Crystal & System & Functional & Remark & log10 uptake rate on W(110) minus log10 uptake rate on Si₃N₄ at 150 °C & log10 uptake rate on W(110) minus log10 uptake rate on Si₃N₄ at 250 °C & log10 uptake rate on W(110) minus log10 uptake rate on Si₃N₄ at 350 °C \\
\hline
bare W(110) vs. amorphous Si₃N₄ (4.3 nm⁻² NH₂, 4.3 nm⁻² NH) & initial uptake of Mo(CO)6 after the inhibitor isopropanol (100 Pa; a full layer wherever it stays), p_precursor = 10 Pa & transition-state theory on optB88-vdW//r2SCAN+rVV10 (no better than guessing on published processes) & r2SCAN+rVV10 missed its lab check on sticking probabilities; first steps on ideal surfaces, not a film's selectivity; one patch of a glass that a learned potential made; the slab has a lower form; this approach missed its lab check on selectivity; uptake on Si3N4 is rough; uptake on W(110) is rough & -6.9 & -6.0 & -5.3 \\